formula, symmetry, case, method, remark, result
"wz-AlN:Ga,Lu with 4.17% Ga and 4.17% Lu as percentages of all cation sites", -, "stress-free, one quasi-random Al44Ga2Lu2N48 cell, uniform polarization reversal through the layered hexagonal structure", r2SCAN, not checked against measurements, "switching barrier 239.6 meV per formula unit; energy of the reversed state relative to the start, with the dopants left in place 0.8 meV per formula unit; spontaneous polarization (half the charge switched along c) 131.8 μC/cm²"
"fluorinated monoclinic HfO2(-111), with 18.3 F per nm²", -, "etch step HCl(g) → Cl (on 1 Hf) + H (on 1 O), with the surface's Hf-F and Hf-F formed, and O-Hf and Hf-F parted (HCl splitting its H-Cl bond, starting over Hf and O), 1.31 nm² cell", r2SCAN+rVV10, "the saddle covers only a later part of the step; the surface is metastable, as it has a lower form", zero-point correction to the activation barrier (from the adsorbed state) -0.05 eV; zero-point correction to the transition-state energy (relative to the separated reactants) 0.01 eV
low-cristobalite SiO2 (101) facet terminated by single silanols at 4.9/nm², -, "O atom (in C6H18N3O3Zr; bonded to O and C; accepting an H bond from O) of the adsorbed product of the step O-Zr(NMe2)3* + O3 → O-Zr(NMe2)2(NMeCH2-OOOH)* (earlier: Zr(NMe2)4 binds at O-H and loses NMe2 as HNMe2), coverage 0.61 per nm²", r2SCAN on r2SCAN+rVV10 geometries, "the product may have lower forms; less sure, as electrons probably drifted into a level that the hole pulls down", "Bader charge of O (with the core hole, counting its charge) -0.36 e; adsorbate's gain of Bader electrons with the core hole (which overstates the charge transfer) 0.13"
clean MgO(100), -, "surface Mg atom (bonded to 5 O, and to F of the adsorbate; 0.2 Å above the adsorbate-free surface's top heavy atom; one of 2 alike) beside reacted NF3 (split into FN (on Mg and O) and 2 × F (on Mg)), coverage 0.71 per nm²", r2SCAN ΔSCF on r2SCAN+rVV10 geometries, "its lab check passed, but had no case like this; its calibration, in a metal, may not carry over; other products may be lower", "core-level Mg 2p3/2 binding energy (from the vacuum level of the adsorbate-free surface, calibrated to one measured line) 53.70 eV"
a-InGaZnO (In:Ga:Zn = 1:4:1), -, "O atom (bonded to 1 In and 2 Ga; 3.21 Å from the defect) at an O vacancy (charge +2; the missing O was bonded to 2 Ga and 1 Zn; nearest metals Zn at 2.0 Å, Ga at 2.4 Å, Ga at 3.0 Å, Zn at 3.5 Å and In at 3.6 Å)", HSE06 on r2SCAN geometries, such values missed their lab check; a learned potential made the glass, quadrupole coupling C_Q of ¹⁷O 5.16 MHz
indium phosphide, #216, "vacancy on the In sublattice at the P core of the perfect 60° dislocation, Burgers vector 1/2⟨110⟩, line along ⟨110⟩, glide plane (111), core structure: glide set, with a 5/7 ring and a single period, one defect per 16.7 Å of line", r2SCAN, "this method missed its lab check in Si; the core shifts or is rebuilt, so it depends on the defects' spacing; includes the potential of a charged line, which depends on the cell; a neighbour fills the vacancy at the core or in the bulk", "binding energy to the dislocation (positive if they attract, charge +1) 1.87 eV"
single Re adatom at a B-type step on Re(0001), -, -, r2SCAN+rVV10, -, energy at the step's foot relative to the terrace -0.834 eV
reaction Ru(hfac)2(CO)2* → Ru(hfac)2(CO)* + CO* on Ru(0001) precovered with 3.8 CO per nm², -, "1.59 nm² cell, hfac: hexafluoroacetylacetonate", r2SCAN+rVV10//rev-vdW-DF2, the same calculation in rev-vdW-DF2 missed its lab check on clean surfaces' barriers; any barrier to entering the layer is left out, energy of the transition state relative to the gas-phase reactant -3.72 eV